Simulation summary

## Si0.5Ge0.5(100)-(2×1), with one H on each dimer atom, reaction Si-H* + Si2Cl6 → Si-Si(SiCl3)Cl2* + HCl (ligand exchange on a hydrogen-ended surface; SiCl3 = trichlorosilyl), 1.22 nm² cell
ωB97M-V//r²SCAN+rVV10 results
remark: not checked against measurements; one random arrangement of the alloy
E_ads before reaction (negative = bound): -0.66 eV
reaction energy from separated reactants to separated products: 0.26 eV
energy change from the separated reactants to the separated products, at the energetically preferred site found: 0.17 eV
product-complex energy relative to the separated reactants (products adsorbed, not yet desorbed): 0.16 eV
desorption energy E_des (gaseous product): 0.10 eV

## ScF3(100) at its fivefold site, ligand transfer F* + Ga(CH3)3 → CH3* + GaF(CH3)2, which hands CH3 to a top Sc atom (originally bonded to 5 F), 1.62 nm² cell
rev-vdW-DF2//r²SCAN+rVV10 results
remark: not checked against measurements
E_ads before reaction (negative = bound): -1.02 eV
reaction energy from the separated reactants to the separated products: 1.42 eV
final-state energy before desorption, relative to the separated reactants: -0.01 eV
desorption energy of the product molecule: 1.43 eV

## hydroxylated monoclinic ZrO2(-111), with 4.5 bridging OH per nm², reaction O-H* + Zr(MeCp)2Me(OMe) → O-Zr(MeCp)2Me* + MeOH (first ligand exchange), 1.33 nm² cell
HSE06-D3(BJ)//r²SCAN+rVV10 results
remark: not checked against measurements; includes a rearrangement of the surface
adsorption energy E_ads of the reactant (negative = exothermic): -2.05 eV

## Si(110), with one F on each top Si atom, etch step F2(g) → F (on the site's own Si and its neighbour Si) + F (on the site's own Si), with the surface's Si-Si (the named bond) parted (the first reaction of F2 near the Si-Si chain bond of (*Si)(*SiF)SiF2; once the site has reacted with 1 F2), 1.25 nm² cell
RPBE//r²SCAN+rVV10 results
remark: not checked against measurements
adsorption energy E_ads before reaction (negative = exothermic): 0.08 eV
reaction energy ΔE_r (product relative to isolated reactants): -5.77 eV

## NH2/NH-terminated β-Si3N4(0001) (6.0 NH2/nm², 6.0 NH/nm²), etch step (*N)2(*NH)SiCl + HF(g) → (*N)2SiClF···*NH2 (HF adding across the Si-N back bond (to *NH)), 1.50 nm² cell
rev-vdW-DF2//r²SCAN+rVV10 results
remark: not checked against measurements
adsorption energy E_ads before reaction (negative = exothermic): -0.77 eV

## hydroxylated β-Ga2O3 substrate, (010) face, OH site density 5.8 nm^-2 (terminal) and 5.8 nm^-2 (bridging), reaction O-H* + ZrCp(NMe2)3 → O-Zr(C5H5)(NMe2)2* + HNMe2 (first ligand exchange), 1.37 nm² cell
ωB97M-V//r²SCAN+rVV10 results
remark: not checked against measurements
E_ads before reaction (negative = bound): -1.27 eV
reaction energy from separated reactants to separated products: -1.53 eV
energy change from the separated reactants to the separated products, at the energetically preferred site found: -2.25 eV
product-complex energy relative to the separated reactants (products adsorbed, not yet desorbed): -1.77 eV
desorption energy E_des (gaseous product): 0.24 eV

## clean GaAs(111)A-2×2, reaction Al(CH3)3(g) → Al(CH3)2* + CH3* (dissociative adsorption; Al(CH3)2 goes to the As atom and CH3 to the Ga atom) at two bonded surface atoms (bare Ga and bare As), 1.66 nm² cell
r²SCAN+rVV10 results
remark: not checked against measurements
E_ads before reaction (negative = bound): -0.89 eV
ΔE_rxn from the separated reactants to the product: -1.33 eV

## otherwise H-covered diamond(110), reaction NH3(g) → NH2* + H* (dissociative adsorption) at two bonded surface atoms (bare C and bare C), 1.07 nm² cell
r²SCAN+rVV10 results
remark: not checked against measurements
E_ads before reaction (negative = bound): -0.25 eV
ΔE_rxn from the separated reactants to the product: -1.96 eV